[r²SCAN] InGaZnO₄ quenched into the amorphous state at 3 K ps⁻¹, Ga atom (neighbours O at 1.81, 1.85 and 1.94 Å; nearest metal Zn at 2.99 Å; 1.82 Å from the defect) with the most spin in its sphere at an O vacancy (charge +1; the missing O was bonded to 1 In, 1 Ga and 2 Zn; nearest metals Ga at 1.8 Å, Zn at 2.1 Å, Zn at 2.5 Å, In at 2.6 Å and Ga at 3.5 Å) (remark: not checked against measurements; a learned potential made the glass; it may ionize in a larger cell; this method's Ga and In couplings were 30 to 70% too small in two measured radicals; the isotropic part lacks core polarization; this form is never the stable one in HSE06): isotropic average Tr(A)/3 of the ⁶⁹Ga hyperfine tensor = 1354 MHz, principal value of A(⁶⁹Ga) with the smallest magnitude = 1302 MHz, intermediate-magnitude ⁶⁹Ga A-tensor principal component = 1304 MHz, ⁶⁹Ga hyperfine principal value (largest in magnitude) = 1455 MHz
[r²SCAN] amorphous Ga₂O₃, Ga atom (neighbours O at 1.80, 1.82, 1.83 and 1.85 Å; nearest metal Ga at 3.01 Å; 4.52 Å from the defect) at interstitial H (charge 0; as unbonded H; nearest metals Ga at 2.4 Å, Ga at 2.7 Å, Ga at 2.8 Å, Ga at 2.9 Å and Ga at 3.0 Å) (remark: a learned potential made the glass; this method's Ga and In couplings were 30 to 70% too small in two measured radicals; the isotropic part lacks core polarization; this form is never the stable one in HSE06): isotropic average Tr(A)/3 of the ⁶⁹Ga hyperfine tensor = 14.1 MHz, principal value of A(⁶⁹Ga) with the smallest magnitude = 12.5 MHz, intermediate-magnitude ⁶⁹Ga A-tensor principal component = 12.7 MHz, ⁶⁹Ga hyperfine principal value (largest in magnitude) = 17.0 MHz
[LAK on r2SCAN geometries] amorphous Ga-Zn oxide (Ga:Zn = 5:1), Ga atom (neighbours O at 1.84, 1.84, 1.86 and 1.92 Å; nearest metal Ga at 3.03 Å; 3.19 Å from the defect) at an O vacancy (charge +1; the missing O was bonded to 2 Ga and 1 Zn; nearest metals Ga at 1.8 Å, Ga at 2.1 Å, Zn at 2.4 Å, Ga at 2.8 Å and Ga at 3.2 Å) (remark: not checked against measurements; a learned potential made the glass; the isotropic part lacks core polarization; this form is never the stable one in HSE06): isotropic average Tr(A)/3 of the ⁶⁹Ga hyperfine tensor = 78.2 MHz, principal value of A(⁶⁹Ga) with the smallest magnitude = 77.5 MHz, intermediate-magnitude ⁶⁹Ga A-tensor principal component = 78.3 MHz, ⁶⁹Ga hyperfine principal value (largest in magnitude) = 78.8 MHz
[LAK on r2SCAN geometries] amorphous Ga-Zn oxide (Ga:Zn = 1:1), Ga atom (neighbours O at 1.86, 1.90 and 1.92 Å; nearest metal Zn at 2.92 Å; 1.91 Å from the defect) with the most spin in its sphere at an O vacancy (charge +1; the missing O was bonded to 1 Ga and 3 Zn; nearest metals Ga at 1.9 Å, Zn at 2.5 Å, Zn at 2.6 Å, Zn at 2.7 Å and Ga at 3.6 Å) (remark: not checked against measurements; a learned potential made the glass; the isotropic part lacks core polarization; this form is never the stable one in HSE06): isotropic average Tr(A)/3 of the ⁶⁹Ga hyperfine tensor = 3334 MHz, principal value of A(⁶⁹Ga) with the smallest magnitude = 3255 MHz, intermediate-magnitude ⁶⁹Ga A-tensor principal component = 3256 MHz, ⁶⁹Ga hyperfine principal value (largest in magnitude) = 3491 MHz